Calculated properties

[r2SCAN+rVV10] 4H-SiC(0001) slab with every top-layer silicon atom terminated by one hydrogen atom, reaction Si-H* + MoO2Cl2 → Si-Cl* + MoHO2Cl, 0.98 nm² cell (remark: not checked against measurements; on the hexagonally stacked one of this polytype's two terraces): reaction energy with the products still adsorbed, referenced to the separated reactants = 0.15 eV, overall reaction energy, separated reactants to separated products = 0.41 eV, ΔE_des (gaseous product) = 0.26 eV
[PBEsol on r2SCAN+rVV10 geometries] a free-standing (001) film of 6 cation layers cut from tetragonal (P42/nmc) HfO2, indexed on a 3.6 × 3.6 × 5.2 Å cell, with 2 H2O taken up on each face per 25 Å² cell (remark: not checked against measurements; the film left that phase as it relaxed, and what it became depends on the search): surface excess energy per unit area relative to the parent crystal and gaseous H2O at 0 K, averaged over both sides = -0.501 J m⁻², relative energy (references: bulk monoclinic P21/c and free H2O, 0 K) = 2.4 meV per cation
[PBEsol] In3Te4 (space group R-3m), r2SCAN structure (remark: without dispersion, so weakly bound layers or chains may lie too far apart): ⟨vF⟩ = 7.96 ×10⁵ m/s
[rev-vdW-DF2 on r2SCAN+rVV10 geometries] amorphous-phase Zr2Al2O7, reaction Al-O + HF → Al-F + H-O of one molecule with one Al-O bond, at one 1.84 Å bond picked for a low transition state, with the attacked Al bonded to 5 O, and the leaving O to 2 Al and 1 Zr at angles of 99° and 106° to the bond (remark: the same calculation in r2SCAN+rVV10 missed its lab check on reaction energies; a learned potential made the glass; other bonds change too; the search is unsure in glasses with a metal; the molecule falls apart with no barrier; the attacked bond doesn't fully break): ΔE_rxn (vs. free molecule + empty glass, negative = favourable) = -0.98 eV
[transition-state theory on rev-vdW-DF2//r2SCAN+rVV10] clean Mo(110) surface, reaction EtI → I* + C2H5* (EtI = iodoethane), 1.12 nm² cell, gas at 10 Pa (remark: this method missed its lab check on sticking probabilities; a lower path may exist; with estimated vibrations): Arrhenius activation energy of the reaction from the adsorbed state at 250 °C = 0.05 eV, log10 of the first-order rate constant for reaction of the adsorbed species, in s⁻¹, at 250 °C = 11.4, log10 of the backward rate constant (s⁻¹) at 250 °C = -6.9, log10 of the reaction probability per surface collision at 250 °C = 0.0
[r²SCAN] single K impurity in organosilicate low-k glass (SiCOH) with one methyl group for each three Si, charge +1, mean over cells' lowest sites (remark: the glass is a bond-switching model): Bader charge on the K atom = 0.92 e, M_tot = 0 μ_B
[r2SCAN ΔSCF] orthorhombic Hf0.5Zr0.5O2 between TiN(111) electrodes, mean line of the regular O atoms 3 to 5.5 Å from the metal in the orthorhombic Hf0.5Zr0.5O2 in a stack (remark: one small model of the interface; the oxide's binding energies are probably too high): Fermi-level-referenced O 1s binding energy (calibrated with one measured line) = 531.57 eV
[r2SCAN+rVV10] bare Si(001)-(2×1) surface with rebonded SB steps, reaction SiH4(g) → SiH3* + H* (dissociative adsorption) at two neighbouring rebonded atoms at a step's foot (bare Si and bare Si), 4.73 nm² cell (remark: not checked against measurements; a structure isn't fully relaxed; the steps were kept buckled, though a level form with spins is lower in some methods): product energy referenced to the separated reactants = -2.44 eV
[r²SCAN] O vacancy with added 2 H near the interface of amorphous Al2O3 on β-Ga2O3(-201), 1.1 Å into the amorphous Al2O3 from interface 1 (remark: one site in one model; this method missed its lab check): oxygen-hydrogen bond length, charge state +2 = 0.965 Å, harmonic O-H stretch wavenumber, charge state +2 = 3743 cm-1, O-H stretching-mode wavenumber including anharmonicity, charge state +2 = 3559 cm-1, harmonic O–D stretching frequency, charge state +2 = 2725 cm-1, anharmonic fundamental O–²H stretch wavenumber, charge state +2 = 2627 cm-1
[PBE0-D3(BJ)//ωB97X-D3(BJ)] GeCl2Br + Cl⁺ + 2e⁻ channel in the electron ionization of gas-phase GeCl3Br (remark: not checked against measurements): thermodynamic energy threshold E_thr at 0 K = 16.64 eV
[optB88-vdW//r2SCAN+rVV10] clean TiN (100) facet, reaction RuCp2 → C10H9Ru* + H* (by C-H scission, on the surface's metal atoms; RuCp2 = bis(cyclopentadienyl)ruthenium) at a full inhibitor layer of butanal (bound by butanal → C4H7O* + ½ H2; 5.6 per nm²), 1.78 nm² cell (remark: not checked against measurements; from a constrained structure, not a true saddle): ΔE‡ relative to the separated reactants = 4.98 eV, activation barrier from the adsorbed state = 5.75 eV, shift of the transition-state energy by the inhibitor, inhibited less uninhibited surface, each at its best site = 4.30 eV
[optB88-vdW//rev-vdW-DF2] reaction 7/3 Al3Sc(s) + Al(C2H5)3(g) → 2 Al4C3(s) + 7/3 ScH2(s) + 31/6 H2(g) (remark: this method missed its lab check, putting depositions too far uphill): reaction energy (electronic) = -2.59 eV, Gibbs reaction energy at 200 °C, all gases at 1 bar each = -5.52 eV, Gibbs reaction energy at 300 °C, all gases at 1 bar each = -5.81 eV, Gibbs reaction energy at 400 °C, all gases at 1 bar each = -6.12 eV
[HSE06 on r2SCAN geometries] amorphous In-Ga-Zn oxide (In:Ga:Zn = 5:1:6), Zn atom (bonded to 4 O; 2.91 Å from the defect) at interstitial H (charge -1; as H on metal; nearest metals In at 1.9 Å, In at 2.0 Å, In at 2.2 Å, Zn at 2.9 Å and In at 3.5 Å) (remark: such values missed their lab check; a learned potential made the glass; usually not the lowest form at this charge; includes a lasting rearrangement of the glass): ⁶⁷Zn quadrupolar coupling constant C_Q = -10.7 MHz
[transition-state theory on HSE06-D3(BJ)//r2SCAN+rVV10] a-Si3N4 slab terminated by NH2 (4.3 nm⁻²) and NH (4.3 nm⁻²), reaction N-H* + Ge2H6 → N-GeH3* + GeH4, 1.16 nm² cell, gas at 10 Pa (remark: not checked against measurements; its edge-sharing tetrahedra may be unusually reactive; one patch of a glass that a learned potential made; the slab has a lower form): Ea,des of the gaseous product at 250 °C (Arrhenius) = 0.29 eV, log10[k_des(product) (s⁻¹)] at 250 °C = 11.6
[PBE0-D3(BJ)//ωB97X-D3(BJ)] gaseous SiF3O, name: trifluorosiloxy radical (remark: not checked against measurements): ionization energy without geometry relaxation = 13.49 eV, electron affinity at the fixed neutral geometry = 3.53 eV, adiabatic electron affinity = 4.29 eV, VDE (anion) = 5.04 eV
[rev-vdW-DF2] SiCl2OCH(CH2N(CH3)2)(CH3) adsorbate on Si-terminated NiSi2(111): r_max(Si–Cl), adsorbate-internal bonds = 2.08 Å
[transition-state theory on optB88-vdW//r2SCAN+rVV10] clean Ru(0001) surface, reaction HfCp2Cl2 → Hf(C5H5)2Cl* + Cl* (HfCp2Cl2 = dichlorobis(cyclopentadienyl)hafnium), 1.01 nm² cell, gas at 10 Pa (remark: r2SCAN+rVV10 missed its lab check on sticking probabilities; a higher saddle may lie on the way; other bonds change too): log10 of the first-order rate constant for reaction of the adsorbed species, in s⁻¹, at 250 °C = 12.0
[ωB97X-D3(BJ)] gas-phase ligand exchange between Al(C2H5)3 and AlH3 to form AlH(C2H5)2 and AlH2(C2H5): ΔSTS (298 K, 1 bar, singlet, step 2 of 2, vs. separated reactants) = -157.6 J/(mol K), vibrational zero-point term in H(TS) − H(separated reactants) for elementary step 2 of 2 along the singlet route = 14.0 kJ mol⁻¹
[HSE06 on r2SCAN geometries] amorphous In-Ga-Zn oxide (In:Ga:Zn = 2:1:2), O atom (bonded to 1 In and 2 Zn; to 2 In and 1 Zn without the defect; 3.25 Å from the defect) at an O vacancy holding one H (charge -1; as H on metal; the missing O was bonded to 1 In, 1 Ga and 2 Zn; nearest metals Ga at 1.5 Å, In at 1.9 Å, Zn at 2.2 Å, In at 3.0 Å and In at 3.6 Å) (remark: such values missed their lab check; a learned potential made the glass; metals trap two of the electrons, and in HSE06 such forms are almost never as stable as charge +1): electric quadrupole coupling constant C_Q of the O-17 nucleus = -2.58 MHz
[r2SCAN+rVV10//rev-vdW-DF2] TaF5 adsorbed on Al-terminated Al3Ta(110) (remark: the same calculation in rev-vdW-DF2 missed its lab check): energy of adsorption (negative = exothermic) = -2.57 eV, ΔEf (vs. Ta(s), HF(g), H2(g)) = -8.19 eV
[RPBE//r2SCAN+rVV10] H-terminated Si0.5Ge0.5(100)-(2×1) (one H per dimer atom) after adsorption of 13.1 O atoms/nm², 1.23 nm² cell (remark: a rebuilt layer, which a real surface needn't reach; one random arrangement of the alloy; r2SCAN+rVV10 missed its lab check on level shifts): change in vacuum level on surface modification, aligned to the potential in the slab interior = 0.18 eV
[r²SCAN] 2H-MoS2 (space group P63/mmc), N on S's site next to Ta on Mo's site, 2H polytype, at the measured lattice, charge 0, Cs symmetry, atom: the defect's N, with 2 Mo and 1 Ta as neighbours: highest local vibrational mode (LVM) frequency with only this atom allowed to move = 600 cm-1, single-atom vibrational frequency along the axis of intermediate stiffness with all other atoms frozen = 577 cm-1, lowest principal Einstein frequency of the atom with the rest of the lattice held fixed = 522 cm-1
[r2SCAN on r2SCAN+rVV10 geometries] amorphous-phase Al2O3, one He atom, at one cell's bottleneck, in a ring of 4 Al and 4 O atoms, centred 1.91 Å from the nearest atom of the undisturbed glass, closest contact He to O 2.05 Å (remark: not checked against measurements; a learned potential made the glass): activation energy for permeation, from the gas phase to the top of the easiest path through the glass = 1.60 eV, ETS − E_min for diffusion (TS: highest point of the easiest path through the glass, min: lowest-energy site) = 1.39 eV
[ωB97M-V/SMD//B3LYP-D4] intermediate in the aqueous cleavage of the Al-Sb bond of Al(OH)2(H2O)-SbH2 (a cluster model of AlSb) by water, 3 further explicit waters, in pure water, hydrolysis; at this point: with the bond broken and no new group other than water on the metal: WBI of the Al–Sb bond to the leaving group = 0.05, intrinsic atomic orbital partial charge on the central aluminum atom = 1.60 e, leaving-antimony IAO charge = -0.49 e
[optB88-vdW//rev-vdW-DF2] elementary step CH3N(CH2)CH2CN(CH3)CH3* + * → CH3N(CH)CH2CN(CH3)CH3* + H* on Co(0001) (remark: the same calculation in rev-vdW-DF2 missed its lab check): activation energy from the adsorbed reactant = 0.37 eV
[rev-vdW-DF2] reaction Co(tmeda)Cl2(g) + 2 SiH3N(CH3)2(g) → CoSi2(s) + tmeda(g) + 2 HN(CH3)2(g) + H2(g) + 2 HCl(g), tmeda: tetramethylethylenediamine (remark: this method missed its lab check, putting depositions too far uphill): reaction energy (electronic) = -0.66 eV, Gibbs reaction energy at 200 °C, all gases at 1 bar each = -2.36 eV, Gibbs reaction energy at 300 °C, all gases at 1 bar each = -2.71 eV, Gibbs reaction energy at 400 °C, all gases at 1 bar each = -3.05 eV
[PBE0-D3(BJ)//ωB97X-D3(BJ)] MoO⁺ formation from gas-phase MoO2 (e⁻ + MoO2 → MoO⁺ + O + 2e⁻) (remark: not checked against measurements; a ground state's spin is unsure): thermodynamic energy threshold E_thr at 0 K = 13.79 eV
[rev-vdW-DF2] an adlayer of vtms on Al-terminated θ-CuAl2(001), 1.83 nm² cell, vtms: vinyltrimethylsilane, SiC5H12: work function of the adsorbate-covered surface at 0.5 per nm² = 4.02 eV, mean atoms-in-molecules (Bader) net charge per adsorbate at 0.5 per square nanometre = -1.39 e, work function of the adsorbate-covered surface at 1.1 per nm² = 4.01 eV, mean atoms-in-molecules (Bader) net charge per adsorbate at 1.1 per square nanometre = -1.40 e, work function of the adsorbate-covered surface at 1.6 per nm² = 3.96 eV, work function of the adsorbate-covered surface at 2.2 per nm² = 3.98 eV
[ωB97M-V//ωB97X-D3(BJ)] gas-phase dissociation c-C4F8O⁻ (much stretched) → C4F7O (SMILES F[C]1OC(F)(F)C(F)(F)C1(F)F) + F⁻, parent molecule: octafluorotetrahydrofuran (remark: not checked against measurements): ΔE of dissociation at 0 K = 2.02 eV
[r2SCAN + Boltzmann transport with a constant mean free path] TlPd2Li (space group #139), r2SCAN structure (remark: not checked against measurements): Δρ⊥/ρ0 (orbital, averaged over three axes, Bλ = 100 T·nm) = 0.62 %, Δρ⊥/ρ0 (orbital, averaged over three axes, Bλ = 1000 T·nm) = 21 %, orbital Δρ∥/ρ0 averaged over three axes at Bℓ = 100 T·nm = 0.34 %, orbital Δρ∥/ρ0 averaged over three axes at Bℓ = 1000 T·nm = 9.4 %
[ωB97M-V//ωB97X-D3(BJ)] gaseous GeF2Br2, name: dibromodifluorogermane: ionization energy without geometry relaxation = 11.57 eV
[r2SCAN+rVV10//rev-vdW-DF2] splitting of surface-bound AlI3 into surface-bound AlI2 and I on the Al/Ni-terminated (110) face of NiAl already carrying 12.8 adsorbed aluminum atoms per square nanometer, 0.94 nm² cell (remark: the same calculation in rev-vdW-DF2 missed its lab check on clean surfaces' barriers; the clean surface's value is doubtful): transition-state energy relative to that on the clean surface, both referenced to the gas phase = 0.96 eV